Calculated properties

amorphous Si3N4 with 4.3 NH2 and 4.3 NH per nm², etch step (*N)2(*NH)SiF + HF(g) → (*N)(*NH)SiF2 + *NH (HF breaking the Si-N back bond (to *N), with a neighbouring group of the surface as the proton's relay), at the Si that starts bonded to F at 1.61, N at 1.70, N at 1.78 and N at 1.82 Å, whose 1.82 Å bond breaks, 1.16 nm² cell by transition-state theory on RPBE//r2SCAN+rVV10 (remark: r2SCAN+rVV10 missed its lab check on barriers; its edge-sharing tetrahedra may be unusually reactive; one patch of a glass that a learned potential made; one site of one small amorphous model; the surface is metastable, as it has a lower form) -> log10 of the rate of crossing the barrier in s⁻¹ (from the gas at 1 Torr, per free site, 25 °C) -9.3, log10 of the rate of crossing the barrier in s⁻¹ (from the gas at 1 Torr, per free site, 250 °C) -4.5, log10 of the rate of crossing the barrier in s⁻¹ (from the gas at 1 Torr, per free site, 600 °C) -2.0, log10 of the rate constant of crossing the barrier in s⁻¹ (from an intermediate, 25 °C) -3.2, log10 of the rate constant of crossing the barrier in s⁻¹ (from an intermediate, 250 °C) 3.8, log10 of the rate constant of crossing the barrier in s⁻¹ (from an intermediate, 600 °C) 7.7
germanium (100)-(2×1) surface, dimer dangling bonds each saturated by one H, reaction Ge-H* + ZrCl4 → Ge-Cl* + ZrHCl3 (ligand's swap with surface hydrogen), 1.28 nm² cell by transition-state theory on HSE06-D3(BJ)//r2SCAN+rVV10 (remark: not checked against measurements; the products lie above the transition state) -> log10 of the rate of crossing the barrier in s⁻¹ (from the gas at 1 Torr, per free site, 100 °C) -5.1, log10 of the rate of crossing the barrier in s⁻¹ (from the gas at 1 Torr, per free site, 200 °C) -3.8, log10 of the rate of crossing the barrier in s⁻¹ (from the gas at 1 Torr, per free site, 300 °C) -3.0, log10 of the rate of crossing the barrier in s⁻¹ (from the gas at 1 Torr, per free site, 400 °C) -2.3, log10 of the rate constant of crossing the barrier in s⁻¹ (from the adsorbed state, 100 °C) -3.9, log10 of the rate constant of crossing the barrier in s⁻¹ (from the adsorbed state, 200 °C) -0.4
fluorinated bixbyite-type In<sub>2</sub>O<sub>3</sub>(111) with 3.4 F atoms/nm² in bridge sites, O atom (in C5HF6O2; bonded to C, and to In of the surface; one of 2 alike) of reacted hexafluoroacetylacetone (enol) (split into C5HF6O2 (on In) and H (on O)), coverage 0.56 per nm² by HSE06 ΔSCF on r2SCAN+rVV10 geometries (remark: not checked against measurements; other products may be lower) -> core-level O 1s binding-energy shift (relative to O bonded to C in gaseous Hhfac) -1.25 eV
Si<sub>3</sub>H<sub>8</sub>* → SiH<sub>3</sub>SiH<sub>2</sub>SiH<sub>2</sub>* + H* step on RhSi(011) with Si termination, MnP prototype, axes b < a < c, and 10.1 F per nm² preadsorbed, 1.58 nm² cell by RPBE//rev-vdW-DF2 (remark: the layer has a lower arrangement that the search missed; the surface itself rearranges; counts from the reactant's rearranged layer; may include a further rebuilding of the surface; a lower path, on which other bonds change too, may exist; the barrier may be too low, as DFT didn't follow the whole path; the clean surface was searched harder than the layer; DFT didn't follow the whole path; it binds differently on the clean surface) -> energy of the transition state less that on the clean surface, both relative to the gas 0.74 eV
adsorbed Pb monomer on ML 1T-HfS<sub>2</sub> by rev-vdW-DF2 (remark: the same calculation in r2SCAN+rVV10 missed its lab check on barriers) -> hopping diffusion barrier in the easiest direction 0.355 eV
borophosphosilicate glass with three B and two P to 14 Si (modelled as Si28B6P4O75), reaction B-O + H2S → B-SH + H-O of one molecule with one B-O bond, at one 1.36 Å bond picked as typical, with the attacked B bonded to 3 O, and the leaving O to 1 B and 1 Si at an angle of 137° to the bond, in the product by r2SCAN+rVV10 (remark: the glass is a bond-switching model; the attacked bond doesn't fully break) -> Bader charge of the attacked B 2.28 e, Bader charge of the leaving O -1.52 e, Bader charge of the molecule's S -0.54 e, Bader charge of the transferred H 0.68 e
Si<sub>3</sub>N<sub>4</sub> capped with SiO<sub>2</sub>, N atom (bonded to 2 Si at 1.72 to 1.77 Å and 1 Sb at 2.18 Å; bonded to the added Sb; 5.1 Å into the amorphous Si3N4 from the other interface) at a Si dangling bond (backed by three N) with Sb in place of the Si (charge 0; 6.6 Å into the amorphous Si3N4 from the interface) in a stack by HSE06 (remark: one small model of the interface) -> intrinsic-atomic-orbital (IAO) charge of N (ground state) -1.10 e
zinc-blende GeSi [F-43m], substitutional Re impurity at the Ge site, ordered model, charge -1 by PBEsol (partly with r2SCAN force constants) + T-matrix (remark: not checked against measurements; the real, disordered material conducts heat much less well) -> lowest resonant phonon-scattering frequency (sharp or broad, from the scattering phase shifts) 2.2 THz
O vacancy near the interface of amorphous Al<sub>2</sub>O<sub>3</sub> on bixbyite In<sub>2</sub>O<sub>3</sub>(001), 5.1 Å into the amorphous Al2O3 from interface 2, at a site bonded to 3 Al by HISS (remark: one site in one model; one charge is only metastable; a nearby site is lower; a lower state of another sort isn't counted; the defect moves or rebonds away from this site; a lower structure may be missing; the same calculation in HSE06 missed its lab check) -> transition level above valence band of bixbyite In2O3 (+2/+1) 5.21 eV, transition level above valence band of bixbyite In2O3 (+2/0) 4.83 eV
hydroxylated α-cristobalite SiO<sub>2</sub>(101) (single silanols, 4.9 OH/nm²), reaction Ga-O-H* + SiCl4 → Ga-O-SiCl3* + HCl (next cycle's ligand exchange; following O-H* + GaMe3 → O-GaMe2* + CH4 and then O-GaMe2* + H2O → O-GaMe(OH)* + CH4 and then O-GaMe(OH)* + H2O → O-Ga(OH)2* + CH4; the grafted Ga is bonded to one O and one OH of the surface), 1.63 nm² cell by rev-vdW-DF2//r2SCAN+rVV10 (remark: r2SCAN+rVV10 missed its lab check on barriers; a lower path may exist; the saddle covers only part of the step; the starting surface has a lower form) -> activation barrier (from the adsorbed state) 0.42 eV, transition-state energy (relative to the separated reactants) -0.04 eV, reverse barrier (from the adsorbed products) 0.85 eV, overall barrier (largest rise from any state to a later one, desorption included) 0.42 eV
gaseous CdI2, name: cadmium diiodide by binary-encounter-Bethe (BEB) theory on G0W0 levels//ωB97X-D3(BJ) (remark: not checked against measurements) -> total electron-impact ionization cross section at 70 eV 15.1 Å², total electron-impact ionization cross section at 100 eV 14.0 Å², total electron-impact ionization cross section at 200 eV 10.6 Å², total electron-impact ionization cross section at 500 eV 6.08 Å², total electron-impact ionization cross section at 1000 eV 3.67 Å²
amorphous In-Zn oxide (In:Zn = 5:1), O atom (neighbours In at 2.11 Å (which has 5 O), In at 2.25 Å (6 O), In at 2.30 Å (5 O), In at 2.34 Å (6 O); 2.25 Å from the defect) at an O vacancy (charge +2; the missing O was bonded to 4 In; nearest metals In at 2.3 Å, In at 2.7 Å, In at 2.7 Å, In at 2.8 Å and In at 3.4 Å) by r²SCAN (remark: not checked against measurements; a learned potential made the glass; without the cell's charged background, about 0.2 eV higher per unit of positive charge; with the core hole its sign may differ) -> initial-state O 1s binding-energy shift (relative to its element's mean in the defect-free film) 1.08 eV, initial-state O 1s binding-energy shift (relative to the same atom without the defect) 0.67 eV
trinickel silicide (Ni<sub>3</sub>Si) [Pm-3m], interstitial I (I<sub>i</sub>) diffusion, at rest I takes a site of Si and pushes that atom out by r²SCAN (remark: not checked against measurements; the lowest interstitial has a host atom off its site, which may take a high barrier to reach; the whole cell distorts with the interstitial, so it may depend much on the cell's size; the small cell strains the interstitial, raising its energy; the small cell strains the saddle, raising its energy; a lower path may have been missed; reaching this path from the most stable site may cost more) -> migration barrier for diffusion in three dimensions (without zero-point energy) 2.08 eV, migration barrier for diffusion in three dimensions (with zero-point energy) 2.08 eV
gaseous SbCl2(NHtBu), name: (tert-butylamido)dichloroantimony by binary-encounter-Bethe (BEB) theory on Hartree-Fock orbitals with an ωB97M-V threshold (remark: not checked against measurements) -> electron energy at the peak of the ionization cross section 72 eV
C [Fd-3m], O on C's site next to O on C's site, charge -2, C2h symmetry, atom: the other of the defect's two O, with 2 C as neighbours by HSE06 at r2SCAN's lattice -> single-atom (Einstein) wavenumber (stiffest axis, with all other atoms held) 1011 cm-1
diamond cubic Si [Fd-3m], Se on Si's site next to Se on Si's site, charge +1, spin 1/2, about D3d symmetry, nucleus: Si with 4 Si at 2.35 to 2.36 Å, 5.86 Å from the atom with the most spin, mean of 12 alike by HSE06 (remark: probably depends on the cell's size; sensitive to the k-mesh; the isotropic part lacks core polarization) -> principal ²⁹Si hyperfine value (smallest in size) -9.87 MHz, principal ²⁹Si hyperfine value (middle in size) -9.98 MHz, principal ²⁹Si hyperfine value (largest in size) -11.0 MHz